Simulation summary

crystal	theory	most stable charge with Fermi level in mid gap [e]	highest stable charge [e]	lowest stable charge [e]
vanadium on In's site in free-standing monolayer InSe	dielectric-dependent range-separated hybrid r2SCAN	0.00	1	-1